According to r²SCAN+U, SrCoAsO₆ in P312 has a m_e* in the ab plane of 5.0 m_e and an electron effective mass m_e* along the c direction of 6.9 m_e.

At the r2SCAN level, ZnGa3Al2 in P-1 shows a λ at the reflectance dip of 640 nm and a R at the reflectance dip of 82 %.

According to r²SCAN+rVV10, Rb₃La₂ErSe₆ in C2/m has an effective mass of holes in the a direction of 0.73 m_e, a m*_h,b of 0.74 m_e and a m_h* (⊥ ab plane) of 3.6 m_e.

According to r2SCAN, HfP2O7 in P-1 has an average Bader charge of Hf of 2.87 e, an average Bader charge of P of 3.91 e and an average Bader charge of O of -1.53 e.

At the r²SCAN+rVV10 level, CuHgSBr in Pmma shows a mean Bader atomic volume of copper of 15.3 Å^3, a mean Bader atomic volume of mercury of 23.7 Å^3, a mean Bader atomic volume of sulfur of 23.2 Å^3 and a mean Bader atomic volume of bromine of 31.7 Å^3.

According to r2SCAN, Ca₂FeN₂ in Pnma has a calculated smallest direct band-gap energy E_g,dir of 0.92 eV.

According to r2SCAN, CaYZnIn in F4̄3m has a mean Bader atomic volume of calcium of 14.6 Å^3, a mean Bader atomic volume of yttrium of 19.2 Å^3, a mean Bader atomic volume of zinc of 29.3 Å^3 and a mean Bader atomic volume of indium of 38.8 Å^3.

According to r²SCAN+rVV10, ZnIn2Cl2F2 in C2/m has a hole density-of-states effective mass of 1.3 m_e, an effective density of states in the valence band at 300 K of 3.8e+19 cm^-3 and an energy separation between the two highest valence bands of 1.15 eV.